First-principles data

[derived from HSE06 and from an estimate of the branch point (r²SCAN+rVV10)] BaCd2P2 in P-3m1, #164: shifted branch point energy EBP measured from the valence band edge = 0.63 eV